With HSE06@PBE, we obtain for a (001) slab of tetragonal BaO₂ [I4/mmm] (13.8-Å-thick slab) an E_vac − E_CBM of 1.7 eV.
With HSE06@PBE, we obtain for a sheet of In2TeSe [R3m] (1 layer) (remark: doubtful) an E_vac − E_CBM of 3.9 eV.